Simulation summary

tetragonal MgHfRh2 [P4/mmm] | r2SCAN | width of the hyperbolic region: 0.00 eV | interband ε2 averaged over 800–2500 nm: 46
hexagonal Ti4C2BiS [P-6m2] | r2SCAN | width of the hyperbolic region: 0.00 eV | interband ε2 averaged over 800–2500 nm: 34
Sr5Ga4 [C2/m] | r2SCAN | width of the hyperbolic region: 0.00 eV | interband ε2 averaged over 800–2500 nm: 22
monoclinic Mg8PtGa2 [C2/m] | r2SCAN | width of the hyperbolic region: 0.00 eV | interband ε2 averaged over 800–2500 nm: 42
Sr2Rh2Sn [C2/c] | r2SCAN | width of the hyperbolic region: 0.00 eV | interband ε2 averaged over 800–2500 nm: 27
LaIrCuZn [R3m] | r2SCAN | width of the hyperbolic region: 0.00 eV | interband ε2 averaged over 800–2500 nm: 36
hexagonal YIrP [P63/mmc] | r2SCAN | width of the hyperbolic region: 0.12 eV | interband ε2 averaged over 800–2500 nm: 19
orthorhombic Sr5YIn6 [Immm] | r2SCAN | width of the hyperbolic region: 0.00 eV | interband ε2 averaged over 800–2500 nm: 33
tetragonal AgAuTe2 [P4/mmm] | r2SCAN | width of the hyperbolic region: 0.00 eV | interband ε2 averaged over 800–2500 nm: 21
monoclinic AgPbBr4 [P21/c] | r2SCAN+rVV10 | width of the hyperbolic region: 0.00 eV | interband ε2 averaged over 800–2500 nm: 5.1
orthorhombic YMg2Pt2 [Cmc21] | r2SCAN | width of the hyperbolic region: 0.00 eV | interband ε2 averaged over 800–2500 nm: 47
monoclinic Hf2CuGa2 [C2/m] | r2SCAN | width of the hyperbolic region: 0.00 eV | interband ε2 averaged over 800–2500 nm: 35